* Zr$_6$RuSe$_2$ [No. 189]: r²SCAN atomic volume 19.9 Å³/atom
* YTeCl [No. 59]: r2SCAN+rVV10 atomic volume 32.9 Å³/atom